We ran HSE06 hybrid DFT on NaLi<sub>2</sub>V<sub>3</sub>O<sub>6</sub> (sodium lithium vanadium oxide) in Cm and found that its calculated direct gap E<sub>g</sub>,dir is 1.481 eV and its hole effective mass (harmonic mean over directions) is 1.013 m0.
When HgNa<sub>2</sub>S<sub>3</sub>SiTe in Cm is calculated with DD-RSH-CAM, the calculated direct gap E<sub>g</sub>,dir is 2.545 eV.
When CaPbHf<sub>2</sub>O<sub>6</sub> (calcium lead hafnium oxide) in Imm2 (same cell size and shape as SrPbHf<sub>2</sub>O<sub>6</sub>) is calculated with r2SCAN meta-GGA, the calculated direct gap E<sub>g</sub>,dir is 3.974 eV.
We ran DFT (PBEsol) on CdMg<sub>7</sub>O<sub>8</sub> (cadmium magnesium oxide) in P3m1 and found that its calculated direct gap E<sub>g</sub>,dir is 2.605 eV.